Simulation summary

Calculations on trigonal RbPbTmCl6 [P312, No. 149] with HSE06 (remark: 4f levels left out) yield a calculated band gap with spin-orbit coupling of 4.63 eV and a calculated least direct gap with spin-orbit coupling of 4.64 eV.